Computed values

rhombohedral In2CTe (space group R3m, #160), chlorine dopant on a tellurium site, site fraction 1/7 by PBEsol (remark: doubtful) → D(E) averaged from about 0.4 eV below to about 0.4 eV above EF 0.151 states/eV per atom
tetragonal ScNi4N5 (space group P4/mmm, #123) by PBEsol → V/N 13.6 Å^3/atom
tetragonal SiGe5N8 (space group I-4, #82) by PBE → isotropic aggregate VP 7.970 km/s, transverse wave speed cT in a polycrystalline solid 4.496 km/s, θD from elastic constants 663.5 K
rhombohedral AlGaIn2O6 (space group R3, #146) by MACE-MPA-0 (machine-learned potential) → transverse wave speed cT in a polycrystalline solid 3.571 km/s, θD from elastic constants 533.4 K
Hf3S4Se2, two-dimensional structure by PBEsol → computed largest energy gap near the Fermi level 0.672 eV, computed E_gap (HOMO-LUMO) 0.672 eV
monoclinic Zr2NbMoC4 (space group C2/m, #12) by PBE → a-axis length 10.73 Å, b-axis lattice constant 3.212 Å, unit cell dimension c 5.565 Å
hexagonal Cr2AsSb (space group P-6m2, #187), (11-20) slab, 7.6-Å-thick slab by PBE → nearest-neighbor distance averaged over all atoms 2.539 Å, film thickness t from the outermost nuclear positions 6.405 Å, minimum nearest-neighbour distance 2.483 Å
Ga3Te2Se (space group Cm) by MACE-MPA-0+D3(BJ) (machine-learned potential) → K0 28 GPa
corundum-type Rh2O3, (0001) slab, 9.4-Å-thick slab by HSE06 → VBM depth below vacuum 6.09 eV
Al4GeO8 (space group C2/m), (001) surface, 15.1 Å film by PBEsol → electron affinity (EA) 4.67 eV
monoclinic Mg4ZnO5 (space group C2/m, #12) by PBEsol → V/N 9.4 Å^3/atom
Th2S3-type Ti2O3 (space group Pnma), (100) surface, 7.9 Å film by PBE → work function 4.42 eV [lab value: Ti2O3 (R-3c): work function 3.9 eV (single crystal, (10-12) face, UHV cleaved)]
NiAg (space group R-3m), (10-10) surface, 6.2 Å film by LDA (remark: doubtful: it includes the strain energy of another functional's geometry) → E_surf 1.75 J/m^2
Mo, (001)-oriented film, thickness ≈ 8 Å by PBE → D(E) averaged from about 0.2 eV below to about 0.2 eV above EF 1.422 states/eV per atom
beta-NaS, (11-20) slab, 4.5-Å-thick slab by PBEsol → VBM depth below vacuum 3.73 eV
wurtzite BeTe (space group P63mc, #186), neutral beryllium self-interstitial, Be-rich limit, 48-atom supercell by MS2 (remark: doubtful: it includes the strain energy of another functional's geometry) → defect formation enthalpy ΔHf 4.02 eV
rhombohedral ScInGa2O6 (space group R3, #146) by HSE06 → computed largest energy gap near the Fermi level 4.528 eV, computed E_gap (HOMO-LUMO) 4.528 eV
hexagonal MoVS4 (space group P-6m2, #187), antimony dopant on a vanadium site, site fraction 1/4 by SevenNet-0 (machine-learned potential) (remark: doubtful: it includes the strain energy of another functional's geometry) → ΔE_sub 2.94 eV
tetragonal RbZn4As3 (space group P4/mmm, #123), strontium dopant on a rubidium site, site fraction 1/4 by r2SCAN (remark: doubtful: it includes the strain energy of another functional's geometry) → ΔE_sub -0.22 eV
Al3GaSb3Bi (space group Pmm2) by PET-MAD-S 1.6 (machine-learned potential) → V/N 30.1 Å^3/atom
monoclinic Ga3Al3As3Bi2Sb (space group Cm, #8), (010) slab, 6.4-Å-thick slab by LAK → VBM depth below vacuum 4.92 eV
Sc2VN3, (10-10)-oriented film, around 8 Å thick, {211} surface in the parent cubic setting, substitutional Lu on the outermost Sc sites by PBE → nearest-neighbor distance averaged over all atoms 2.065 Å, thickness between the outermost atoms 7.186 Å, dNN between a substituted site and the rest of the film 2.184 Å
monoclinic CaZrCo4Si4 (space group C2/m, #12), (010) slab, 5.7-Å-thick slab by PW91 (remark: doubtful: it includes the strain energy of another functional's geometry) → E_surf 2.21 J/m^2
NbV, (010) film, about 14 Å thick ({110} on the underlying cubic axes), with Ti for the outermost V by PBE → work function 4.55 eV
monoclinic IrCo2 (space group C2/c, #15) by PBEsol → magnetization M 1.12 μB per atom
TaNbCN (space group P3m1) by PET-OMat-S (machine-learned potential) → E_f -0.76 eV per atom
hexagonal BaBe3O4 (space group P-62c, #190) by PBE0@PBE → computed largest energy gap near the Fermi level 6.646 eV, computed E_gap (HOMO-LUMO) 6.646 eV
rhombohedral GaAlN2 (space group R3m, #160), carbon dopant on a nitrogen site (next to 1 Al and 3 Ga), site fraction 1/14 by SevenNet-0 (machine-learned potential) → ΔE_sub 3.21 eV
orthorhombic TiTaSi4 (space group F222, #22), neutral titanium-site vacancy, 36-atom cell, chemical potentials of the pure elements by PBEsol → defect formation enthalpy ΔHf 4.03 eV
rhombohedral Hf3ZrCN3 (space group R3m, #160), (11-20) slab, 8.1-Å-thick slab by r2SCAN (remark: doubtful: it includes the strain energy of another functional's geometry) → E_surf 3.13 J/m^2
rhombohedral PbGeCSi (space group R3m, #160), (11-20) slab, 3.8-Å-thick slab by PBE (remark: doubtful: it includes the strain energy of another functional's geometry) → E_surf 0.73 J/m^2
cubic MoCoSi (space group F-43m, #216), (110) slab, 9.8-Å-thick slab by PBEsol → maximum atom-resolved spin moment 0.000 Bohr magnetons